DFT results

| crystal | space group | system | lab value | method | remark | result |
|---|---|---|---|---|---|---|
| Li₇TaO₆ | R3, #146 | -2.4% biaxial strain parallel to (0001) | - | DFT (r2SCAN) | - | static permittivity 11.7 |
| LaAgN | P4/nmm, #129 | - | - | AM05 | - | volume 18.0 Å³/atom |
| HgScAu₂Si₂ | P6̄m2, #187 | +3% biaxial strain parallel to (0001) | - | DFT-PBEsol | - | volume 18.3 Å³/atom |
| B3 ZnO | - | - | band gap = 3.27 eV (zinc blende) | PBE0@PBE | - | calculated smallest direct gap 3.161 eV |
| GaAlS₂Se | Cm, #8 | - | - | SG4 | - | transverse speed of sound in a polycrystal 2.453 km/s; elastic Debye temperature 287.2 K |
| Cd₃Pt₄Li | I4/mmm, #139 | using the Cd₃Pt₄In cell parameters | - | DFT-PBEsol | - | density of states within about 0.2 eV of the Fermi level 0.313 states/eV per atom |
| Co₄NbV₃ | I4/mmm, #139 | - | - | optPBE-vdW | - | density of states within about 0.2 eV of the Fermi level 1.193 states/eV per atom |
| Ti₄IrRh₃Sb₄ | P4̄3m, #215 | - | - | DFT-PBEsol | doubtful | mean electronic relative permittivity 18.56; long-wavelength refractive index (mean over directions) 4.309 |
| Ru₂Co₃ | C2/m, #12 | - | - | hybrid DFT (HSE06) | doubtful | volume 12.8 Å³/atom |
| CdBe₄S₂Se₃ | Imm2, #44 | +1.5% [010] uniaxial strain | - | DFT (LDA) | - | volume 17.3 Å³/atom |
| HfZr₂NbN₄ | Pmmm, #47 | - | - | BEEF-vdW | - | calculated band gap 0.00 eV |
| NaSnN | P63mc | - | - | PBEsol+D3(BJ) | - | energy of formation -0.37 eV/atom |